Simulation summary

At the LDA on r2SCAN geometries level, the antiphase boundary on (110) in SiC [F-43m] (after sliding sideways from the ideal structure) (remark: not checked against measurements) shows a fault energy per unit area of 2073 mJ/m².